Simulation summary

crystal, space group, case, functional, remark, net moment [μB per atom]
SrMn2Sb2, "P-3m1, No. 164", +1% biaxial strain in the (0001) plane, r²SCAN, not the ground state; doubtful: it relaxed to a cell whose proportions differ from the given one's by over 8%, 1.98